First-principles data

compound, method, remark, result
P63/mmc AuSn(10-11) on Fm-3m HfO2(111), r2SCAN+rVV10 with HSE06 band edges, this method failed a lab check: a barrier's change between two metals on one substrate, Schottky barrier height for electrons 1.68 eV; Schottky barrier height for holes 3.75 eV
P4_2/mnm TaO2 (100) grown on R-3m CuGaO2 (11-20), r2SCAN+rVV10, this method failed a lab check: work of separation, work of separation 1.65 J m⁻²